Calculated properties

am-InGaZnO4 with a surface OH concentration of 6.9 per nm², surface In atom (bonded to 4 O, and to 2 F of the adsorbate; 1.2 Å below the adsorbate-free surface's top heavy atom) beside reacted ClF3 (split into ClF2O (with O from the slab, on In) and F (on In)), adsorption density 0.86 nm⁻²; PBEsol ΔSCF on r2SCAN+rVV10 geometries (remark: its lab check passed, but had no case like this; one small patch, and a learned potential made the glass; the surface is metastable, as it has a lower form; its calibration, in a metal, may not carry over; other products may be lower); In 3d5/2 BE (vs. E_vac of the adsorbate-free surface, one-point calibration to experiment): 449.15 eV
bare bixbyite In2O3(111), surface In atom (bonded to 4 O, and to Cl of the adsorbate; 0.9 Å below the adsorbate-free surface's top heavy atom; one of 2 alike) beside the adsorbed product of the step MoO2Cl2 → MoO2Cl* + Cl*, coverage 0.56 per nm²; PBEsol ΔSCF on r2SCAN+rVV10 geometries (remark: its lab check passed, but had no case like this; its calibration, in a metal, may not carry over; the product may have lower forms); In 3d5/2 BE (vs. E_vac of the adsorbate-free surface, one-point calibration to experiment): 449.79 eV